YGe2 (space group Cmmm, No. 65) / r²SCAN / d_NN(Ge–Ge) 2.50 Å / minimum Y–Ge interatomic distance 2.98 Å